DFT results

Within NEVPT2, orthorhombic ZnLa2O4 [No. 64] is found to have a Ni²⁺ ³T_2 absorption band energy of 1.272 eV, a Ni²⁺ ³A_2 → ³T_1(F) transition energy of 2.21 eV and an energy of the ³T_1(³P) absorption band of Ni²⁺ of 3.80 eV.